{"compound": "aqueous Ge-H bond hydrolysis in GeH2(GeH3)-H (a Ge model cluster)", "system": "neat H₂O, direct path not via an adduct, 3 added explicit H₂O", "method": "ωB97M-V/C-PCM//B3LYP-D4", "remark": "this method missed its lab check; ωB97M-V's barriers for Ge and SiGe are far above those from measured etch rates", "Gibbs free energy barrier at 25 °C (largest rise from the reactants or any preceding minimum) [kJ/mol]": 200.4, "log10 of the Eyring rate constant per bond (s⁻¹) in pure water at 25 °C": -22.3}
{"compound": "reaction MoCp(CO)2(NO)* → MoCp(CO)2* + NO* on Mo(110) precovered with 1.7 (Cp) per nm²", "system": "A = 1.75 nm²", "method": "r²SCAN+rVV10//rev-vdW-DF2", "remark": "the same calculation in rev-vdW-DF2 missed its lab check on clean surfaces' barriers; the barrier may be too high, as the path starts above the reactants' lowest state", "Ea,app (from the gas-phase reactant) [eV]": -6.34}
{"compound": "HI adsorbed on bare NiAl(110)", "system": "coverage 1.08 per nm², intact", "method": "rev-vdW-DF2", "remark": "the same calculation in r2SCAN+rVV10 missed its lab check; at best metastable, as a reacted form is lower in r2SCAN+rVV10", "Ead (negative values indicate attraction to the surface) [eV]": -0.36}
{"compound": "a-In–Ga–Zn–O with cation ratio In:Ga:Zn = 3:1:2", "system": "In atom (bonded to 6 O; 3.42 Å from the defect) at interstitial H (charge -1; as H on metal; nearest metals Ga at 1.6 Å, In at 2.2 Å, Zn at 3.2 Å, Zn at 3.3 Å and Zn at 3.3 Å)", "method": "r²SCAN", "remark": "such values missed their lab check, which had only other elements; a learned potential made the glass; usually not the lowest form at this charge", "C_Q (e²qQ/h) of ¹¹⁵In [MHz]": -181, "asymmetry ηQ of the quadrupole coupling tensor": 0.71}
{"compound": "one Al-for-Si substitution 4.4 Å deep in tetragonal MoSi2(112) with Si termination", "method": "BEEF-vdW on rescaled rev-vdW-DF2 geometries", "remark": "the same calculation in rev-vdW-DF2 missed its lab check on pure metals", "substitutional formation energy E_form (Al supplied by solid aluminum, Si removed to solid silicon) [eV]": 0.17}
{"compound": "Y–Pd pair (neutral atoms, isolated)", "system": "energy: CM frame, scattering: classical, potential: repulsive part, state: lowest found", "method": "scalar-relativistic MP2", "remark": "not checked against measurements", "momentum-transfer cross section at 100 eV [Å²]": 4.57, "momentum-transfer cross section at 300 eV [Å²]": 3.03, "momentum-transfer cross section at 1000 eV [Å²]": 1.76, "momentum-transfer cross section at 3000 eV [Å²]": 0.929}
{"compound": "α-cristobalite SiO2(101) with mixed OSiMe3/OH termination (2.4 and 2.4 nm⁻², respectively)", "system": "etch step (*O)Si(CH3)3 + H2O(g) → *OH + Si(CH3)3(OH)(g) (H2O breaking the last Si-O back bond), cell area 1.63 nm²", "method": "transition-state theory on rev-vdW-DF2//r²SCAN+rVV10", "remark": "r2SCAN+rVV10 missed its lab check on barriers; a higher saddle may lie on the way", "log10 of the reaction rate per free site (s⁻¹) from the gas at 1 Torr and 250 °C": -8.3, "log10 of the reaction rate per free site (s⁻¹) from the gas at 1 Torr and 600 °C": -4.3, "log10 k (k in s⁻¹) at 25 °C, starting from the adsorbed state": -16.5, "log10 k (k in s⁻¹) at 250 °C, starting from the adsorbed state": -4.3, "log10 k (k in s⁻¹) at 600 °C, starting from the adsorbed state": 2.2}
{"compound": "gaseous TaF4(thf)", "system": "name: tetrafluoro(tetrahydrofuran)tantalum", "method": "ωB97M-V//ωB97X-D3(BJ)", "remark": "not checked against measurements", "adiabatic electron affinity (optimised anion fragmented but still loosely held together) [eV]": 1.30}
{"compound": "D022 Ga3Nb", "system": "relaxed using the r2SCAN functional", "method": "r²SCAN + Boltzmann transport with a constant relaxation time", "remark": "this method missed its lab check on Hall coefficients for a constant mean free path", "ordinary Hall coefficient for B ∥ a and ωcτ ≪ 1 at 295 K (RH < 0 for electrons) [×10⁻¹⁰ m³/C]": -27.2, "295 K low-field ordinary Hall coefficient (B along c, electrons negative, holes positive) [×10⁻¹⁰ m³/C]": 60.6, "ordinary Hall coefficient R0 in the weak-field limit at 295 K, averaged over directions (negative for electron-like carriers) [×10⁻¹⁰ m³/C]": 2.02}
{"compound": "Pmmn Cu3Al(100) under a thin melt-quenched SiO2 layer", "system": "layer of 39 atoms per nm², mean of 2 samples, 92 Å² surface cell, with the a axis shorter than b", "method": "PBEsol + Boltzmann transport", "remark": "the same calculation in r2SCAN missed its lab check on pure metals; a learned potential made the layer", "drift-momentum loss fraction 1 − p on electron scattering (specular = 0)": 0.511, "Δρ·d per surface, thick-film limit, averaged over current directions [μΩ cm nm]": 8.25, "thickness-normalised excess resistivity Δρ·d for one surface of a thick film, current in the [001] direction [μΩ cm nm]": 7.69, "thickness-normalised excess resistivity Δρ·d for one surface of a thick film, current in the [010] direction [μΩ cm nm]": 8.82}
{"compound": "AlSb", "space_group": "F-43m", "system": "Frank partial of interstitial type, Burgers vector 1/3⟨111⟩, line along ⟨110⟩, fault plane (111), lowest core structure found, dipole array with cores 23 Å apart", "method": "dielectric-dependent r²SCAN hybrid on r²SCAN geometries", "remark": "the same calculation in HSE06 missed its lab check", "highest occupied electronic state of the two cores, referenced to the bulk valence band edge (bulk Eg = 1.92 eV) [eV]": 0.22, "E_LUMO − E_VBM(bulk), lowest over both cores (bulk Eg = 1.92 eV) [eV]": 0.81}
{"compound": "t-phase ZrO2 (P42/nmc) with 3.12% Ca (cation-site basis) and 1.56% compensating O vacancies (O-site basis)", "system": "film constrained in plane to the (111) net of the polar phase, biaxially strained by -1%, own lowest-energy orientation, alloy modeled by one Zr31CaO63 SQS", "method": "r²SCAN", "remark": "not checked against measurements", "orientationally averaged ε∞": 5.01}
{"compound": "Si(OH)3(g) dissociating to Si(OH)2(g) and OH(g)", "method": "PBE0-D3(BJ)//ωB97X-D3(BJ)", "remark": "not checked against measurements", "0 K bond dissociation energy [eV]": 3.44}
{"compound": "amorphous Ga-Zn oxide (Ga:Zn = 5:1)", "system": "Ga atom (bonded to 5 O; 2.75 Å from the defect) at interstitial H (charge -1; as a hydroxyl; nearest metals Ga at 2.5 Å, Ga at 2.6 Å, Ga at 2.6 Å, Ga at 2.7 Å and Ga at 2.8 Å)", "method": "r²SCAN", "remark": "such values missed their lab check; a learned potential made the glass; metals trap two of the electrons, and in HSE06 such forms are almost never as stable as charge +1", "gallium-71 quadrupolar coupling C_Q [MHz]": -9.6, "asymmetry ηQ of the quadrupole coupling tensor": 0.80}
{"compound": "scission of surface-bound (CH3)2NNH2 into surface-bound N(CH3)2 and NH2 on the N/Ti termination of TiN(100)", "method": "r²SCAN+rVV10//rev-vdW-DF2", "remark": "the same calculation in rev-vdW-DF2 missed its lab check", "ETS − EIS, with the adsorbed reactant as initial state [eV]": 0.46, "Ea,app (from the gas-phase reactant) [eV]": -0.84}
{"compound": "B–Se pair (neutral atoms, isolated)", "system": "lowest-energy electronic state found", "method": "scalar-relativistic r²SCAN", "energy difference ΔE between the second-lowest and lowest electronic configurations found at a separation of 0.45 Å [eV]": 0.65, "energy difference ΔE between the second-lowest and lowest electronic configurations found at a separation of 0.5 Å [eV]": 0.60, "energy difference ΔE between the second-lowest and lowest electronic configurations found at a separation of 0.6 Å [eV]": 0.53, "energy difference ΔE between the second-lowest and lowest electronic configurations found at a separation of 0.7 Å [eV]": 0.86}